Simulation summary

| compound | symmetry | case | method | result |
|---|---|---|---|---|
| VAlB4 | #47 | in the TaAlB4 lattice | revPBE | density of states within about 0.2 eV of the Fermi energy 0.389 states/eV per atom |
| Hf2ZrTi2N5 | #166 | +1.5% uniaxial deformation along [0001] | PBE | density of states within about 0.2 eV of the Fermi energy 0.403 states/eV per atom; strain-induced change in total energy 2.497 meV/atom; uniaxial stress (+ tensile, − compressive) 5.042 GPa |
| Ta3W4Ag | #6 | - | MS2 | density of states within about 0.2 eV of the Fermi energy 0.714 states/eV per atom |
| Sr2TiNbO6 | #123 | - | rVV10 | density of states within about 0.2 eV of the Fermi energy 0.196 states/eV per atom |
| Cu2SnGeO4 | #164 | - | PBEsol | density of states within about 0.2 eV of the Fermi energy 0.339 states/eV per atom |
| In2Al2NAs3 | Pm | -1.2% uniaxial strain along [100] | LDA | density of states within about 0.2 eV of the Fermi energy 0.082 states/eV per atom; strain-induced change in total energy 0.559 meV/atom; uniaxial stress (+ tensile, − compressive) -0.676 GPa |
| CrNi3 | #166 | - | BLYP | density of states within about 0.2 eV of the Fermi energy 1.542 states/eV per atom; average Fermi velocity 2.398 10⁵ m/s; degree of spin polarisation around EF -20.65 %; largest single-site spin moment (m_max) 0.374 μB |
| AgGaSeTe | #160 | - | r2SCAN+D4 | density of states within about 0.2 eV of the Fermi energy 0.671 states/eV per atom; average Fermi velocity 4.726 10⁵ m/s |
| PtNiSi2 | #26 | (010) plane strained biaxially by -1% | LDA | density of states within about 0.2 eV of the Fermi energy 0.249 states/eV per atom; strain-induced change in total energy 2.689 meV/atom; average of the two in-plane principal stresses (tension taken as positive) -3.160 GPa |
| Ni6MgAlC2 | #123 | under 5 GPa pressure | AM05 | density of states within about 0.2 eV of the Fermi energy 0.517 states/eV per atom |
| Au3Sb | Pmm2 | - | AM05 | density of states within about 0.2 eV of the Fermi energy 0.303 states/eV per atom; average Fermi velocity 8.492 10⁵ m/s |
| AgAu2In3 | #156 | - | r2SCAN | density of states within about 0.2 eV of the Fermi energy 0.398 states/eV per atom |